A surface Ir atom (bonded to 9 Ir, and to Cl of the adsorbate; 1.2 Å below the adsorbate-free surface's top heavy atom) beside intact adsorbed GaCl3 on Ir(111) surface with a 1/4 ML (2×2) oxygen overlayer in fcc hollow sites (θ = 0.98 nm⁻²) was studied in r²SCAN ΔSCF on r²SCAN+rVV10 geometries (remark: its lab check passed, but had no case like this; at best metastable, as a reacted form is lower), where its Ir 4f7/2 BE (vs. EF, one-point calibration to experiment) equals 60.44 eV, its Ir 4f7/2 chemical shift referenced to the substrate's own Ir 4f7/2 line equals -0.37 eV, its Ir 4f7/2 CLS in the initial-state approximation, relative to the substrate peak equals -0.42 eV and its screening component of the substrate-referenced iridium 4f7/2 binding-energy shift equals 0.05 eV.